Calculated properties

With r2SCAN, we obtain for interstitial platinum in GaN (in the energetically most favorable arrangement on its migration route) (remark: not checked against measurements) a relaxation volume in charge state 0 of 22.8 Å³.
With r2SCAN, we obtain for a tungsten substitutional in Si (most stable configuration of each charge state) a ΔV_rel (q = -1, E_F = E_V) of 4.3 Å³, a relaxation volume for q = -1, E_F at the CBM of 7.2 Å³, a (dE_f/dε_∥)_min over orientations, (001) biaxial strain, tension positive, q = -1, E_F = E_VBM of -49 meV/%, a biaxial strain coefficient of the defect formation energy ((001) plane, tensile positive), highest value over all orientations, charge state -1, Fermi energy at the valence-band edge of -2 meV/%, a strain derivative of the defect formation energy for uniaxial stress along [110] (tensile strain positive), charge state -1, E_F at the VBM, minimum over defect orientations of -23 meV/% and an upper limit over orientations of the formation energy vs. tensile strain slope, uniaxial stress along [110], charge -1, Fermi energy at the valence band edge of -1 meV/%.
Calculations on a carbon substitutional in Ge (most stable configuration of each charge state) with DD-r²SCAN yield a relaxation volume in charge state 0 of -26.9 Å³, a rate of change of formation energy with (001) in-plane biaxial tensile strain at charge 0 of 162 meV/% and a ∂E_form/∂ε for [110] uniaxial loading with free lateral relaxation, tensile strain positive, charge 0 of 79 meV/%.
Calculations on an argon substitutional in Rh (Fm-3m) with r2SCAN yield a relaxation volume in a 216-site supercell of 7.8 Å³, a nearest defect atom–Rh distance of 2.77 Å and a QTAIM charge of the Ar defect atom of -0.10 e.